Q: What does DFT (LDA) give for chalcopyrite silver gallium telluride?
A: The computed smallest direct gap is 0.293 eV.
Experiment gives it a band gap of 1.32 eV (chalcopyrite, 300 K).